Crystal & Case & Theory & Remark & ⁶⁷Zn Fermi contact parameter a [MHz] & ⁶⁷Zn anisotropic hyperfine constant b (A∥ = a + 2b) [MHz] \\
\hline
ZnO & Zn-site vacancy, charge +1, spin 3/2, about C3v symmetry, nucleus: Zn with 4 O at 1.91 to 2.00 Å, 3.29 Å from the atom with the most spin, mean of 3 alike & DFT-HSE06 & the isotropic part lacks core polarization & -1.74 & -0.15 \\